DFT results

Within LDA, Sc3GeS2 (space group P-3m1, trigonal) is found to have a density of states within about 0.2 eV of the Fermi level of 0.408 states/eV per atom. Within r2SCAN, BaAg5Zn2 (space group Immm, orthorhombic) is found to have a density of states within about 0.2 eV of the Fermi level of 0.401 states/eV per atom. Within r2SCAN, an Y2ZnAl(110) slab (space group Fm-3m, cubic) (t_film = 5.0 Å) is found to have a density of states within about 0.2 eV of the Fermi level of 0.934 states/eV per atom. Within PBEsol, a RhPt2Ga2(10-11) slab (space group P-3m1, trigonal) (t_film = 8.8 Å) is found to have a density of states within about 0.2 eV of the Fermi level of 0.514 states/eV per atom. a BaPtGa(001) slab (space group P213, cubic) (t_film = 10.2 Å) was studied in r2SCAN, where its density of states within about 0.2 eV of the Fermi level equals 0.453 states/eV per atom. USb (space group Fm-3m) was studied in HSE06, where its density of states within about 0.2 eV of the Fermi level equals 0.385 states/eV per atom, its spin polarisation near the Fermi level equals 61.48 % and its largest spin moment on one atom equals 2.610 μB. In experiments on it, the ordered moment is 2.82 μB (for U, antiferromagnetic). Within optB88-vdW, a Ta2W3(110) slab (space group P4/mmm, tetragonal) (t_film = 9.0 Å) is found to have a density of states within about 0.2 eV of the Fermi level of 0.723 states/eV per atom. Within SG4, a TiIrCoAl(110) slab (space group P4mm, tetragonal) (t_film = 8.5 Å) is found to have a density of states within about 0.2 eV of the Fermi level of 0.387 states/eV per atom. a ScV2B6(10-10) slab (space group P6/mmm, hexagonal) (t_film = 9.1 Å) was studied in HSEsol, where its density of states within about 0.2 eV of the Fermi level equals 0.243 states/eV per atom. The (001) surface of RhSn4 (space group I41/acd) (17.4 Å film) was studied in HSE06 (remark: doubtful), where its density of states within about 0.2 eV of the Fermi level equals 0.217 states/eV per atom. A film with its surfaces parallel to the (101) planes of Ru2PtAl3 (slab thickness ca. 11 Å, Miller indices {310} in the underlying cubic lattice, Cu substitution at the outermost Al positions) was studied in r2SCAN, where its density of states within about 0.2 eV of the Fermi level equals 0.617 states/eV per atom. Within EV93, Ag5Cu3 (space group R3m, rhombohedral) is found to have a density of states within about 0.2 eV of the Fermi level of 0.279 states/eV per atom.